Calculated properties

formula; space group; system; functional; remark; surface energy [J/m²]
Mg2GaSbO6; R3; (2-1-16) surface; r2SCAN; -; 1.63
ErBiCl6; Amm2; (001) surface; r2SCAN+rVV10; -; 0.13
Sr₂CaLa₂Ti₃O₁₂ (111); P1; -; r2SCAN; -; 1.10
Fe₂CoSn₃ (010); Cmmm; -; r2SCAN; -; 0.97
Hf₂TiC₂ (010); C2/m; -; r2SCAN; -; 1.83
YThAs₂ (001); I4₁/amd; -; r2SCAN+rVV10; -; 0.97
Hf₅ZnSb₃ (112̄2); P6₃/mcm; -; r2SCAN; -; 1.45
CaTi₂O₅ (010); Cmcm; -; r2SCAN; -; 0.92
AgCdGaTe₃ (111); Cc; -; r2SCAN+rVV10; -; 0.45
CaIn₂Sb₂ (101̄4); P6₃/mmc; -; r2SCAN+rVV10; -; 0.69
Mg₃Pd (112̄0); P6₃/mmc; -; r2SCAN; -; 0.95
Ba₈CuIn₂ (201); C2/m; -; r2SCAN+rVV10; -; 0.44
Ag₃Se₄Cl (011̄2); R3m; -; r2SCAN; may be polar; 0.20
Sr₃CaSi₈ (112̄0); R32; -; r2SCAN; -; 0.84
YNb2Al4; I4/mmm; (301) surface; r2SCAN; -; 1.87
SrTi₂O₅ (100); C2; -; r2SCAN; -; 0.91
Nb₃SeS₃ (101̄); P2₁/m; -; r2SCAN+rVV10; -; 0.95
TiWZn; P4/nmm; (001) surface; r2SCAN; -; 1.22
AlTi₂O₅ (023); Cmcm; -; r2SCAN; -; 0.96
Cs₄ZnP₂ (101̄7); R3̄m; -; r2SCAN+U; -; 0.22
CaAsP₂ (11̄0); P1̄; -; r2SCAN; -; 0.59
YFe₅Ga₇ (001); Imm2; -; r2SCAN; -; 1.34
Gd₂RhIr (111); Fm3̄m; -; r2SCAN; -; 1.42
Sc₂TeO₆ (011̄1); P321; -; r2SCAN; -; 1.38
Cs₄PaO₅ (112); I4; -; r2SCAN; -; 0.30
CaRu₂O₆ (101̄1); P3̄1m; -; r2SCAN; -; 0.93
Al₂SiSe (102); I4̄2d; -; r2SCAN+rVV10; -; 0.95
SrCaCu(PO₄)₂ (001); P1̄; -; r2SCAN+U; -; 0.70
Fe₈Al₃ (0001); R3̄m; -; r2SCAN; -; 1.92
InBi2Te; P4/mmm; (001) surface; r2SCAN+rVV10; -; 0.44
MgZnS₂ (120); Pna2₁; -; r2SCAN; -; 0.56
TaI₂Br₂ (011); Immm; -; r2SCAN+rVV10; -; 0.13